Calculated properties

| Compound | Case | Functional | Shortest bond length from Ru to oxo [Å] | Longest bond length from Ru to oxo [Å] | Ru–OH distance [Å] |
|---|---|---|---|---|---|
| [RuO4(OH)]⁻ in aqueous solution | distorted trigonal bipyramidal, singlet | B3LYP-D4/C-PCM with no outer waters | 1.696 | 1.717 | 2.236 |